Simulation summary

DFT-PBE gives BeSc2P2S (P-6m2) (at 6 GPa) (remark: doubtful: the gap is so narrow that the bands may be crossed or inverted) a computed smallest direct gap of 0.865 eV.

PBE+D4 gives CaCl$_{2}$ (Fm-3m) (biaxial ε$_{∥}$ = +3%, (001) plane) an energy relative to the unstrained cell of 13.75 meV/atom and a mean in-plane stress, positive in tension of 2.778 GPa.

SevenNet-0 (machine-learned potential) gives Cs$_{4}$TlVP$_{4}$ (I222) a lowest optical phonon at the zone centre (negative if imaginary) of 26.55 cm⁻¹.

DFT-PBEsol predicts that Sr2ZnN2 (I4/mmm) (+2% biaxial strain in the (100) plane, other dimensions held) has a mean distance to the nearest neighbour of 2.134 Å, a shortest distance from Zn to its first shell of neighbours of 1.841 Å and a longest distance from Zn to its first shell of neighbours of 1.841 Å.

DFT-PBEsol gives Pb$_{2}$Si$_{3}$C$_{3}$Sn$_{2}$ (R3m) an energy of formation of 0.34 eV/atom.

DFT-PBE predicts that Mg2STe (P4/mmm) (at 8 GPa) has a computed band gap of 1.08 eV.

PBE0@PBE predicts that a sheet of MoSSe has a computed smallest direct gap of 2.783 eV.

PET-MAD-S 1.6 (machine-learned potential) gives InBP$_{2}$ (R3m) a shear modulus (Hill average) of 49.49 GPa, a Young's modulus (Hill average) of 125.1 GPa, an elastic constant C11 of 132.6 GPa, an elastic constant C12 of 44.57 GPa, an elastic constant C13 of 58.39 GPa and an elastic constant C33 of 241.8 GPa.